r2SCAN+rVV10 run on bare, unpassivated amorphous Al₂O₃, Cl atom (bonded to Si) of intact adsorbed SiH2Cl2, coverage 0.90 × 10¹⁴ cm⁻² (remark: one small patch, and a learned potential made the glass; at best metastable, as a reacted form is lower) finished: interatomic distance between bonded Cl and Si atoms = 2.03 angstrom, Δz above the uppermost heavy atom of the adsorbate-free surface = 3.7 angstrom
rev-vdW-DF2//r2SCAN+rVV10 run on CF2 adsorbed on Ge(110), with one H on each top Ge atom, coverage 0.74 per nm², intact (remark: not checked against measurements; at best metastable, as a reacted form is lower in r2SCAN+rVV10) finished: ΔE_ads (negative means binding) = -0.39 eV
r²SCAN run on zb-AlN with 8.33% As on the anion sublattice, no external stress, supercell composition Al₄₈N₄₄As₄ (remark: not checked against measurements) finished: energy relative to the wurtzite-type (B4) structure = 44.8 meV per formula unit
optB88-vdW//rev-vdW-DF2 run on Mo(NH₃)(PF₃)₄ adsorbed on the Mo/N-terminated (001) surface of β-Mo₂N (remark: the same calculation in rev-vdW-DF2 missed its lab check; some starts fell apart, so it may be short-lived) finished: reaction energy of formation from solid molybdenum and the gases HF, PH₃, NH₃ and H₂ = -10.56 eV
DD-PBE0 on HSE06 geometries run on α-quartz SiO2 (P3221), Al on Si's site next to S on O's site, charge +2, spin 1/2, about C1 symmetry, nucleus: O with 1 Si at 1.61 Å and 1 Al at 1.68 Å, 2.82 Å from the atom with the most spin finished: a_iso(¹⁷O) = -14.1 MHz, A_dip(¹⁷O) (A∥ = A_iso + 2A_dip) = -4.59 MHz, ¹⁷O nuclear quadrupole coupling e²Qq/h = -4.26 MHz, net unpaired spin inside the atomic Voronoi polyhedron = 0.030 electrons
optB88-vdW//rev-vdW-DF2 run on dissociation of adsorbed CH₃CH₂OH into adsorbed CH₃CHOH and H on the Ru(0001) surface precovered with 1.9 MeCp ligands per nm², surface cell area 1.59 nm² (remark: not checked against measurements) finished: reaction energy relative to isolated adsorbed species, without coadsorbate interactions = -0.04 eV
transition-state theory on HSE06-D3(BJ)//r2SCAN+rVV10 run on H-covered GaN(000-1), reaction SiH2(g) + H* → SiH3* (insertion in a surface bond) at a surface N atom, H on three top atoms in four, 1.05 nm² cell (remark: not checked against measurements; a structure isn't fully relaxed) finished: log rate (base 10, s⁻¹ per free site) with the gas at 1 Torr as the initial state, at 1100 °C = 2.5
ωB97M-V/SMD//B3LYP-D4 run on the aqueous cleavage of the Si-Si bond of Si(OH)F-Si on an edge of a ten-atom cage cut from silicon and capped with H, as on a (100) face (a cluster model of silicon) by NH2O⁻, 3 further explicit waters, etchant at 1 mol/L, associative path (remark: this method missed its lab check) finished: ΔE_elec of the product complex vs. separated reactants = -173.0 kJ mol⁻¹
DD-r2SCAN run on ZrHfO₄ (Pc, #7), strontium–tungsten complex (SrHf–WHf), ordered alloy, ground-state structure in each charge state (remark: the supercell may bias an open shell's anisotropy; not checked against measurements) finished: algebraically smallest eigenvalue of Pij, the elastic dipole tensor, in the -2 charge state with EF at the valence-band edge (positive if the crystal expands) = 12.0 eV, middle eigenvalue of the elastic dipole tensor, charge state -2, EF at the valence band maximum (positive for lattice expansion) = 18.7 eV, largest eigenvalue of the defect force-dipole tensor at charge -2, with the Fermi level at the valence band edge (positive when the defect expands the lattice) = 24.6 eV
r2SCAN+rVV10//rev-vdW-DF2 run on elementary step Hf(HCl)(NH)Cl₃* → Hf(NH)Cl₃* + HCl* on HfN(100) with mixed Hf/N termination (remark: the same calculation in rev-vdW-DF2 missed its lab check; freeing the products takes more than this barrier; only an estimate, as no saddle converged; a reactant or product has no intact minimum) finished: activation energy from the adsorbed reactant = 0.32 eV
r²SCAN run on Cu (Fm-3m), cleavage through a sheet of interstitial H in the (100) plane, 3.92 H per nm² or 1 per 4 primitive cells of the plane, neutral cell, cut between atomic planes 1.79 Å apart, with H on the relaxed surface after cleaving finished: E_vac − EF (of the face with H) = 4.56 eV
HSE06 run on O vacancy with added 2 H near the interface of SiO2 on Si(001) (model 3), 1.8 Å into the a-SiO₂ from interface 1 (remark: one site in one model; one charge is only metastable; the passivant doesn't stay bonded at the defect; its depth differs with its charge; this method missed its lab check) finished: ε(+2/0) − E_VBM, Si = -1.11 eV, ε(+1/0) − E_VBM, Si = -2.83 eV
r²SCAN run on orthorhombic TiSi (Pnma, #62), bound He–vacancy pair, with the vacancy on the Si site, (remark: not checked against measurements) finished: log₁₀ cv for 50% He trapping at 100 °C (cv in vacancies per host atom) = -39.6, log₁₀ cv for 50% He trapping at 400 °C (cv in vacancies per host atom) = -22.0, log₁₀ cv for 50% He trapping at 800 °C (cv in vacancies per host atom) = -13.9
PBE0-D4//rev-vdW-DF2 run on gaseous MgC17H33NO3 in the saturated vapor over solid Mg2(thd)2(dmamp)2, molecular crystal, SG P1̄, 1 f.u./primitive cell (remark: the same calculation in rev-vdW-DF2 missed its lab check on differences between like compounds; melting and decomposition are ignored; this method overstates metal-organics' vapor pressures, on average over tenfold; a very soft mode may overstate the entropy and pressure) finished: mole fraction x at the 1 Torr vapor-pressure temperature = 3.3e-10
r2SCAN+rVV10//rev-vdW-DF2 run on the reaction Al(CH3CH(CH2)CH3)(Me-amd)* → Al(Me-amd)* + CH3CH(CH2)CH3* on Al-terminated NiAl(100), Me-amd: N,N'-dimethylacetamidinate (remark: the same calculation in rev-vdW-DF2 missed its lab check) finished: activation energy from the adsorbed reactant = 1.77 eV
PBEsol ΔSCF on HSE06 geometries run on non-crystalline Al₂O₃ layer over a non-crystalline InGaZn₄O₇ underlayer, Zn atom (bonded to 4 O at 1.91 to 2.15 Å; 2.1 Å from the defect's centre; 0.1 Å into the amorphous Al2O3 from the interface) at an O vacancy (charge +2; 1.0 Å into the amorphous InGaZn4O7 from the interface) in a stack (remark: atoms' shifts narrowly missed their lab check; one small model of the interface; includes a wider rearrangement of the stack) finished: Zn 2p BE shift vs. the same atom without the defect = 0.93 eV, Zn 2p core-level shift in the initial-state approximation, with respect to the same atom in the absence of the defect = 0.90 eV, screening part of the defect-induced Zn 2p core-level shift (same atom, with vs. without the defect) = 0.03 eV
DD-PBE0 on HSE06 geometries run on m-HfO₂, lanthanum–tin complex (LaHf–SnHf), charge 0, spin 1/2, about C1 symmetry, nucleus: O with 1 O at 2.14 Å and 3 Hf at 2.16 to 2.18 Å, with the most spin finished: a_iso(¹⁷O) = -61.3 MHz, A_dip(¹⁷O) (A∥ = A_iso + 2A_dip) = -93.1 MHz, ¹⁷O nuclear quadrupole coupling e²Qq/h = -8.87 MHz, net unpaired spin inside the atomic Voronoi polyhedron = 0.573 electrons
r2SCAN+rVV10//rev-vdW-DF2 run on the reaction (CH3)2NNH2* → CH3N(CH2)NH2* + H* on Ir(111) precovered with 2.9 PF3 per nm², 1.03 nm² cell (remark: the same calculation in rev-vdW-DF2 missed its lab check on clean surfaces' barriers) finished: activation energy from the adsorbed reactant = 0.90 eV, transition-state destabilization relative to the clean surface, both energies referenced to the gas (positive = less stable) = 0.06 eV
HSE06 run on monoclinic ZrO₂ (P2₁/c, #14), germanium–germanium complex (GeZr–GeZr), charge +1, spin 1/2, about Ci symmetry, nucleus: Zr with 7 O at 2.02 to 2.72 Å, 2.72 Å from the atom with the most spin, mean of 2 alike (remark: the isotropic part lacks core polarization) finished: ⁹¹Zr dipolar hyperfine term T (A∥ = a_iso + 2T) = -0.21 MHz
DD-r2SCAN run on GaAs, oxygen–zinc complex (OAs–ZnGa), energetically preferred configuration in each charge state finished: relaxation volume of the defect with charge 0 = -16.8 Å³, slope of the defect formation energy versus biaxial strain in the (001) plane (tensile positive) for charge state 0 = 90 meV/%, dE_f/dε for uniaxial stress ∥ [110] (ε > 0 in tension, q = 0, min. over orientations) = 15 meV/%, rate of change of the formation energy with uniaxial-stress tensile strain along [110], q = 0, highest value over orientations = 73 meV/%
TASK run on H_i in the interface region of HfO₂ on In-terminated InP(001), 1.3 Å into the InP from interface 2, the lower cation-terminated (001) face of InP against HfO2, bonded to 1 O at charge +1, bonded to 1 Hf + 1 In at charge -1 (remark: one site in one model; its depth differs with its charge; the same calculation in HSE06 missed its lab check) finished: effective correlation energy U (negative for negative-U behavior), charge state 0 = -2.66 eV
LAK with a full core hole on r2SCAN geometries run on amorphous In₂O₃ (a-In₂O₃), O atom (neighbours In at 2.11 Å (which has 6 O), In at 2.14 Å (5 O), In at 2.15 Å (6 O), In at 2.25 Å (6 O)), quenched sample no. 6, free of defects, convolved with a 1 eV broadening function, energies calibrated on the observed peak of ZnO (remark: such values missed their lab check; a learned potential made the glass) finished: leading-edge position of the O K-edge XAS at σ_abs = 0.25 Mb = 532.05 eV, centre of gravity of the oxygen K-edge X-ray absorption spectrum over 528–548 eV = 538.18 eV, O K-edge XAS peak position (1st of 2 peaks) = 534.2 eV, absorption peak position E_peak at the O K edge (peak 2 of 2) = 538.5 eV
ωB97M-V/SMD//B3LYP-D4 with no outer waters run on aqueous conversion of [Sc(C2O4)2(H2O)3]⁻ (pentagonal bipyramidal, singlet, ligand bound by 4 carboxyl O) to [Sc(C2O4)2(H2O)2]⁻ (octahedral, singlet, ligand bound by 4 carboxyl O), balanced by liquid water; ligand, in any protonation state: oxalate (remark: not checked against measurements) finished: standard Gibbs free energy change at 25 °C = 2.9 kJ mol⁻¹
r2SCAN on r2SCAN+rVV10 geometries run on AlN (101̄0) face with all top aluminum sites singly occupied by NH₂ and all top nitrogen sites singly occupied by hydrogen, intact adsorbed SiH2Cl2, coverage 1.08 × 10¹⁴ cm⁻² (remark: partly dissociated, with a bond stretched by over 18%) finished: adsorption-induced vacuum level shift ΔE_vac (relative to the surface without adsorbate) = 1.64 eV